First-principles data

* HfO$_2$:In (Pca2₁, 6.25% cation-site substitution, 1.56% of O sites vacant for charge balance), ε = -2% (biaxial), (111) film, Hf$_{30}$In$_2$O$_{63}$ SQS supercell, uniform P reversal along the tetragonal-mediated path: r2SCAN (remark: the same calculation in r2SCAN+rVV10 missed its lab check; the tetragonal structure is distorted; real films switch at far lower fields) intrinsic coercive field from the path's steepest slope (forward) 12.6 MV/cm, intrinsic coercive field from the path's steepest slope (backward) 9.7 MV/cm
* HfO$_2$:Y (Pca2₁, 6.25% cation-site substitution, 1.56% of O sites vacant for charge balance), ε = -3% (biaxial), (001) film, Hf$_{30}$Y$_2$O$_{63}$ SQS supercell, uniform P reversal along the tetragonal-mediated path: r2SCAN (remark: the same calculation in r2SCAN+rVV10 missed its lab check; real films switch at far lower fields) intrinsic coercive field from the path's steepest slope (forward) 15.4 MV/cm, intrinsic coercive field from the path's steepest slope (backward) 12.8 MV/cm
* polar orthorhombic (Pca21) HfO2 with Al on 12.5% of the cation sites and compensating vacancies on 3.12% of the O sites, (111) film at -2% biaxial strain, one quasi-random Hf28Al4O62 cell, uniform polarization reversal with oxygen crossing the cation planes, through Pbcm: r2SCAN+rVV10 (remark: this method missed its lab check; a more distorted form of the stress-free polar phase is lower; real films switch at far lower fields) intrinsic coercive field from the path's steepest slope (forward) 17.5 MV/cm, intrinsic coercive field from the path's steepest slope (backward) 17.2 MV/cm
* (Zn, Ti)-codoped w-Al$_{0.67}$Sc$_{0.33}$N with Zn on 8.33% and Ti on 8.33% of cation sites, cell relaxed to zero stress, single Al$_{24}$Sc$_{16}$Ti$_4$Zn$_4$N$_{48}$ SQS, all units switched together via the layered hexagonal phase: r2SCAN+rVV10 (remark: this method missed its lab check; real films switch at far lower fields) intrinsic coercive field from the path's steepest slope (forward) 7.1 MV/cm, intrinsic coercive field from the path's steepest slope (backward) 6.2 MV/cm
* polar orthorhombic (Pca21) Hf0.5Zr0.5O2 with Mg on 6.25% of the cation sites and compensating vacancies on 3.12% of the O sites, (001) film at -2% biaxial strain, one quasi-random Hf15Zr15Mg2O62 cell, uniform polarization reversal with oxygen crossing the cation planes, through Pbcm: r2SCAN+rVV10 (remark: this method missed its lab check; real films switch at far lower fields) intrinsic coercive field from the path's steepest slope (forward) 23.4 MV/cm, intrinsic coercive field from the path's steepest slope (backward) 14.1 MV/cm
* Pca2₁ HfO$_2$ with 12.5% Ce on the cation sites, ε = 0% (biaxial), (111) film, Hf$_{28}$Ce$_4$O$_{64}$ SQS supercell, uniform P reversal along the tetragonal-mediated path: LDA (remark: the same calculation in r2SCAN+rVV10 missed its lab check; real films switch at far lower fields) intrinsic coercive field from the path's steepest slope (forward) 13.2 MV/cm, intrinsic coercive field from the path's steepest slope (backward) 12.5 MV/cm
* Ba,Mo-codoped polar orthorhombic HfO$_2$ (Pca2₁) with 6.25% Ba and 6.25% Mo on the cation sites, zero pressure, single Hf$_{28}$Ba$_2$Mo$_2$O$_{64}$ SQS realization, uniform (no nucleation or domain walls) switching via Pbcm with through-plane O displacement past the cations: LDA (remark: the same calculation in r2SCAN+rVV10 missed its lab check; real films switch at far lower fields) intrinsic coercive field from the path's steepest slope (forward) 16.2 MV/cm, intrinsic coercive field from the path's steepest slope (backward) 15.7 MV/cm
* Sc,W-codoped polar orthorhombic HfO$_2$ (Pca2₁) with 6.25% Sc and 3.12% W on the cation sites, zero pressure, single Hf$_{29}$Sc$_2$WO$_{64}$ SQS realization, uniform (no nucleation or domain walls) switching via Pbcm with through-plane O displacement past the cations: PBEsol (remark: the same calculation in r2SCAN+rVV10 missed its lab check; real films switch at far lower fields) intrinsic coercive field from the path's steepest slope (forward) 18.4 MV/cm, intrinsic coercive field from the path's steepest slope (backward) 18.2 MV/cm
* (Sr, Ti)-codoped w-AlN with Sr on 8.33% and Ti on 8.33% of cation sites, cell relaxed to zero stress, single Al$_{40}$Sr$_4$Ti$_4$N$_{48}$ SQS, all units switched together via the layered hexagonal phase: r2SCAN+rVV10 (remark: this method missed its lab check; real films switch at far lower fields) intrinsic coercive field from the path's steepest slope (forward) 29.5 MV/cm, intrinsic coercive field from the path's steepest slope (backward) 28.6 MV/cm
* polar orthorhombic (Pca21) Hf0.75Zr0.25O2 with Sr on 3.12% of the cation sites and compensating vacancies on 1.56% of the O sites, stress-free, one quasi-random Hf23Zr8SrO63 cell, uniform polarization reversal with the polar and spacer layers swapping roles: PBEsol (remark: the same calculation in r2SCAN+rVV10 missed its lab check; another path to the same state is lower; real films switch at far lower fields) intrinsic coercive field from the path's steepest slope (forward) 16.1 MV/cm, intrinsic coercive field from the path's steepest slope (backward) 14.4 MV/cm
* ZrO$_2$:Er (Pca2₁, 6.25% cation-site substitution, 1.56% of O sites vacant for charge balance), ε = 0% (biaxial), (001) film, Zr$_{30}$Er$_2$O$_{63}$ SQS supercell, uniform P reversal along the tetragonal-mediated path: PBEsol (remark: the same calculation in r2SCAN+rVV10 missed its lab check; real films switch at far lower fields) intrinsic coercive field from the path's steepest slope (forward) 7.7 MV/cm, intrinsic coercive field from the path's steepest slope (backward) 6.0 MV/cm
* Ge,Ce-codoped polar orthorhombic Hf$_{0.5}$Zr$_{0.5}$O$_2$ (Pca2₁) with 6.25% Ge and 6.25% Ce on the cation sites, zero pressure, single Hf$_{14}$Zr$_{14}$Ge$_2$Ce$_2$O$_{64}$ SQS realization, uniform (no nucleation or domain walls) switching through the tetragonal phase: LDA (remark: the same calculation in r2SCAN+rVV10 missed its lab check; probably an upper bound; real films switch at far lower fields) intrinsic coercive field from the path's steepest slope (forward) 10.9 MV/cm, intrinsic coercive field from the path's steepest slope (backward) 13.6 MV/cm